Q: What does DFT-r2SCAN give for the (011) surface of CaV3Sb4 [Fmmm] (ending in Sb over Sb and V)?
A: The average surface stress (fxx + fyy)/2 (positive in tension) is 0.1 N/m.

Q: What does DFT-r2SCAN give for the (010) face of monoclinic Ti5TaC5 [C2/m] (top layer Ti5TaC5, then Ti5TaC5)?
A: The average surface stress (fxx + fyy)/2 (positive in tension) is 3.2 N/m.